Computed values

At the r²SCAN+SOC level, C9H7ClN2 (P-1) shows a valence spin splitting of 0.00 meV, a valence spin splitting coefficient α of 0.00 eV Å, a conduction spin splitting of 0.00 meV and a conduction spin splitting coefficient α of 0.00 eV Å.
At the r²SCAN+SOC level, silver copper sulfide (Cmcm) shows a valence spin splitting of 0.00 meV, a valence spin splitting coefficient α of 0.00 eV Å, a conduction spin splitting of 0.00 meV and a conduction spin splitting coefficient α of 0.00 eV Å.
At the r²SCAN+SOC level, CuSr2O2Cl (R-3m) shows a valence spin splitting of 0.00 meV, a valence spin splitting coefficient α of 0.00 eV Å, a conduction spin splitting of 0.00 meV and a conduction spin splitting coefficient α of 0.00 eV Å.
According to r²SCAN+SOC, Cu2ZnZrS4 (I-42m) has a valence spin splitting of 0.00 meV and a conduction spin splitting of 0.00 meV.